{"formula": "CdPtSn", "sg": "F-43m", "xc": "r2SCAN meta-GGA", "electron-phonon interaction constant lambda": 0.387, "electron MFP at 300 K [nm]": 13.41}
{"formula": "BeZn4S5", "sg": "I-4m2", "case": "+1.2% biaxial strain in the (001) plane", "xc": "r2SCAN meta-GGA", "softest optical mode frequency at q = 0 (negative if unstable) [cm-1]": 73.78, "average ε_∞": 5.334, "long-wavelength index of refraction (isotropic average)": 2.309, "birefringence n_∥ − n_⊥ relative to the optic axis": -0.006}
{"formula": "Cs2SrPb2Se4", "sg": "C2/m", "xc": "r2SCAN+rVV10", "atomic volume [Å3/atom]": 35.8}
{"formula": "NiB", "sg": "Cmcm", "xc": "MVS", "theoretical bandgap [eV]": 0.00, "experiment": "band gap 0 eV (metallic, no gap)"}
{"formula": "KLaIn2Br6", "sg": "R3", "case": "on the lattice of KYIn2Br6", "xc": "HSE06 hybrid DFT", "theoretical direct gap E_g,dir [eV]": 4.110}
{"formula": "BaBiO3", "sg": "R3", "xc": "DFT-LDA", "remark": "doubtful: it includes the strain energy of another functional's geometry", "ΔE_f [eV/atom]": -2.11}
{"formula": "TaZrWMo", "sg": "P4mm", "xc": "SCAN+rVV10", "ΔE_f [eV/atom]": 0.03}
{"formula": "CaLaIrZn", "sg": "Amm2", "xc": "r2SCAN+SOC", "average DOS within approximately ±0.2 eV of the Fermi level [states/eV per atom]": 0.636, "Fermi velocity averaged over the Fermi surface [10⁵ m/s]": 3.533}
{"formula": "AgBSe2", "sg": "C2/c", "xc": "DFT (PBEsol)", "remark": "doubtful", "m_e* [m_e]": 0.45}
{"formula": "cinnabar (HgS)", "sg": "P3221", "case": "+1.5% shear strain between [0001] and [1-100]", "xc": "rVV10", "softest optical mode frequency at q = 0 (negative if unstable) [cm-1]": 35.17}
{"formula": "Ta6C5", "sg": "C2/m", "case": "+2% biaxial strain in the (001) plane", "xc": "SevenNet-l3i5 (machine-learned potential)", "softest optical mode frequency at q = 0 (negative if unstable) [cm-1]": 86.43}
{"formula": "monocalcium gallate (CaGa2O4)", "sg": "Cmcm", "xc": "DFT (PBEsol)", "aggregate shear-wave velocity V_S [km s⁻¹]": 4.030, "Debye characteristic temperature from elastic data [K]": 613.5}